Simulation summary

crystal	symmetry	method	remark	modulus of rigidity (Hill average) [GPa]	modulus of elasticity (Hill average) [GPa]	single-crystal elastic constant C11 [GPa]	single-crystal elastic constant C12 [GPa]	single-crystal elastic constant C13 [GPa]	single-crystal elastic constant C33 [GPa]
ScFeAl2	P4/mmm	PET-OMat-S (machine-learned potential)	doubtful: it relaxed to a cell whose proportions differ from the given one's by over 8%	67.84	166.7	166.0	75.96	69.97	158.4